r2SCAN+rVV10 gives Sr2TaN3 (space group C2/c) an incompressibility of 81 GPa.